First-principles data

1. CsAuSe2 (P4/mbm): MS1 electron effective mass 0.57 m₀
2. CoLa (No. 194): MACE-MPA-0 (machine-learned potential) atomic volume 22 Å³/atom
3. BPt$_3$Sr (No. 99): DFT-HSE06 atomic volume 16 Å³/atom
4. ordered Y$_3$Ru$_2$Zn$_{0.5}$Cd$_{0.5}$ (No. 123), 1 + 1 superlattice: DFT-r2SCAN calculated energy band gap 0.0 eV
5. ordered Zn$_{0.5}$Cd$_{0.5}$Se (No. 156), 3 + 3 superlattice: DFT-PBEsol B$_0$ 57 GPa
6. Ni$_4$Si (No. 65): DFT-r2SCAN N(E) within ~0.4 eV of E$_F$ 0.998 states/eV per atom
7. ordered Mg$_{0.5}$Zn$_{0.5}$S (No. 156), 3 + 3 superlattice: DFT-r2SCAN B$_0$ 68 GPa
8. Co$_2$GeLi (No. 225): HSE03 calculated energy band gap 0.0 eV
9. In$_4$HgSeTeS (P2/m, monoclinic), 1/1 superlattice: DFT-HSE06 N(E) within ~0.4 eV of E$_F$ 0.284 states/eV per atom
10. MoSe$_4$Zr (No. 8): rVV10 N(E) within ~0.4 eV of E$_F$ 0.631 states/eV per atom
11. ordered Co$_2$PtAl$_{1.5}$Ga$_{1.5}$ (No. 47), 1 + 1 superlattice: DFT-PBEsol atomic volume 12 Å³/atom
12. Br$_6$Rb$_2$Zr (No. 225): PET-OMat-S (machine-learned potential) atomic volume 37 Å³/atom
13. SSeY (No. 47), 1 + 1 superlattice: DFT-r2SCAN electron effective mass 0.32 m₀
14. AgInSSe (No. 160), 1 + 1 superlattice: DFT-PBEsol density 6.794 g/cc, average distance from each atom to its closest neighbor 2.707 angstrom, a-axis lattice constant 3.850 angstrom, unit-cell parameter c 19.07 angstrom, average nearest-neighbor distance around Se (CN = 6) 2.769 angstrom, average nearest-neighbor distance around S (CN = 6) 2.696 angstrom
15. NiB (Cmcm): DFT-r2SCAN B$_0$ 277 GPa
16. BCuHg$_2$S$_2$Se$_2$ (No. 5), 1 + 1 superlattice: DFT-PBEsol calculated energy band gap 0.0 eV
17. Nb$_5$Pd (No. 123): DFT-PBEsol refractive index n (λ = 193 nm) 0.806, k at 193 nm 2.628
18. Mn$_{2}$C (I4/mcm, tetragonal): DFT-PBEsol ΔE$_f$ 0.0 eV atom⁻¹
19. ordered ScTa$_{0.5}$Nb$_{0.5}$N$_2$ (No. 160), 1 + 1 superlattice: WC calculated energy band gap 0.0 eV
20. ReMoS2SeTe (P3m1), 1 + 1 superlattice: LAK N(E) within ~0.4 eV of E$_F$ 0.346 states/eV per atom
21. CoRu$_2$Sc$_3$ (No. 123): r2SCAN-L N(E) within ~0.4 eV of E$_F$ 0.716 states/eV per atom
22. fcc Ni: TM total magnetic moment per atom 0.7 Bohr magnetons per atom [experiment: saturation moment per atom 0.61 μB (fcc)]
23. AlSb (P63/mmc): OFR2 ΔE$_f$ 0.0 eV atom⁻¹ [experiment: AlSb (F-43m): formation enthalpy -50.2 kJ/mol]
24. AuIn (No. 62): DFT-r2SCAN N(E) within ~0.4 eV of E$_F$ 0.299 states/eV per atom